Simulation summary

Crystal; Symmetry; Case; Functional; Substitution energy [eV]
monoclinic Ag2CO3; -; Zr_{Ag}, 1 of 12 replaced; r2SCAN+rVV10; -3.05
Rb2LiVS4; Fddd; Sn_{V}, 1 of 4 replaced; MACE-MPA-0+D3(BJ) (machine-learned potential); 2.00